| compound | symmetry | case | theory | theoretical smallest direct gap [eV] | observed |
|---|---|---|---|---|---|
| BrClK2O6 | R3m | +3.6% strain along the [1-100] axis, no transverse cell relaxation | PBEsol | 4.385 | - |
| cubic BaTiO3 | Pm-3m | - | PBEsol | 1.873 | band gap 3.41 eV (thermal gap from high-temperature equilibrium conductivity (above 600 C), conductivity minimum vs PO2) |